DFT results

r²SCAN+rVV10 gives Ge31NbTe8Se24 (R3m) a highest magnetic moment on any atom of 1.81 Bohr magnetons, a magnetic polarization J of 0.00 T and a magnetic energy difference ΔE = E_other − EFM (lowest-energy other order) of -3 meV per magnetic atom.